HSE run on As₂Se₂Cl [P1̄] finished: calculated minimum direct band gap = 2.26 eV, calculated electronic band gap Eg with SOC included = 2.17 eV